formula & case & theory & mean d_S-Cu to the surface prior to the kick [Å] & QTAIM charge of the kicked S atom prior to the kick [e] & mean Bader charge ⟨q_Cu⟩ of its bonding partners before the recoil [e] \\
\hline
initially clean Cu(110) surface with S at a coverage of 1.4 × 10¹⁴ cm⁻² & recoil ejection of S from the surface, kick along the outward normal to the S atom, which has 5 S-Cu bonds to the surface and is outermost, 0.72 nm² cell at 0 K & r²SCAN & 2.36 & -0.72 & 0.13 \\